* Zr5NiSn3 [P6_3/mcm]: PBEsol B0 121 GPa
* (100)-oriented zircon-type HfSiO4 surface: HSE06, as a correction to r2SCAN+rVV10 ionization energy I from DFT-HSE06 9.12 eV, HSE06 electron affinity 1.84 eV
* Ag2PbS3 [Cmc2_1]: r2SCAN total magnetic moment per atom 0.00 μB per atom
* Fe4Ti2O9 [Cc]: r2SCAN B0 197 GPa
* Sr2MgTeO6 [C2/m]: HSE06 calculated band gap 4.64 eV
* Ca23ZnSn4O32 [Cmmm], (001) surface: r2SCAN surface energy γ 0.79 J/m²
* SnNb2(CP3O12)(PO4)3 [R3]: r2SCANh total magnetic moment per atom 0.00 μB per atom
* (101)-oriented Nd3GaC3 surface [Pmma]: r2SCAN+D4 (remark: perhaps lowered by a distortion) surface energy γ 1.15 J/m²